LAK gives BaIrSO [P21/m] (remark: doubtful: it includes the strain energy of another functional's geometry) an energy of mixing ΔE_mix (reference states: BaIrO2 and BaIrS2, both in space group Cmcm) of 59.88 meV atom⁻¹.
HSE gives Ba2Ir2SO3 [Pm] (remark: doubtful: it includes the strain energy of another functional's geometry) an energy of mixing ΔE_mix (reference states: BaIrO2 and BaIrS2, both in space group Cmcm) of 80.36 meV atom⁻¹.